Simulation summary

With PBEsol, we obtain for a single indium adatom on a bare GaN(101̄0) surface (adsorption only, no surface reaction) (remark: the same calculation in r2SCAN+rVV10 missed its lab check) a binding energy against the free atom (positive if bound) of 2.14 eV.